ZrPtSe4 (space group P2/c), +1% biaxial strain in the (100) plane by PET-MAD-S 1.6+D3(BJ) (machine-learned potential) → strain-induced change in total energy 1.236 meV/atom, half-trace of the in-plane stress tensor (compression negative) 0.807 GPa
MgPbZn4S6 (space group R3m), on the lattice of MgCdZn4S6 by DFT (PBEsol) → calculated energy gap 1.08 eV
SnGeSi4N8 (space group Pm), +2.4% uniaxial strain along [100] by DFT (PBE) → calculated lowest direct bandgap 2.576 eV
AuSbAsI (space group R3m) by PET-MAD-S 1.6 (machine-learned potential) → lowest optical-branch frequency at the BZ center (negative for an imaginary mode) 49.09 cm⁻¹